Calculated properties

Compound	Space group	Case	Functional	Remark	Result
IGZO (InGaZnO$_{4}$)	P2/m, #10	vacancy–Zn complex (v$_{\mathrm{O}}$–Zn$_{\mathrm{Ga}}$), Ga and Zn ordered in rows, charge 0, spin 1/2, on the O site with 2 Ga and 2 Zn at a mean 1.99 Å, about Cs symmetry, nucleus: In with 6 O at 2.15 to 2.21 Å, 3.57 Å from the atom with the most spin, mean of 2 alike	DD-PBE0 on HSE06 geometries	this charge is never the stable one; the isotropic part lacks core polarization	indium-115 isotropic HFC constant 58.5 MHz; b(¹¹⁵In) (A∥ = a + 2b) 1.02 MHz
Cu	Fm-3m	randomly placed S atoms on Cu sites, 5.8 per 100 lattice sites, atoms at rest, averaged over directions	LDA + Kubo-Greenwood on PBEsol geometries	-	residual (zero-temperature) resistivity 50.6 μΩ cm; specific residual resistivity of the defects ρ$_{0}$/c 8.8 μΩ cm per % of sites